HSE06 on r2SCAN geometries run on amorphous InGaZnO4, Ga atom (bonded to 5 O; 3.44 Å from the defect) at interstitial H (charge -1; as a hydroxyl; nearest metals Zn at 2.6 Å, Zn at 2.7 Å, In at 2.7 Å, In at 2.9 Å and Zn at 3.4 Å) (remark: such values missed their lab check; a learned potential made the glass; it may ionize in a larger cell; metals trap two of the electrons, and in HSE06 such forms are almost never as stable as charge +1) finished: quadrupole interaction constant C_Q of the ⁷¹Ga nucleus = 19.1 MHz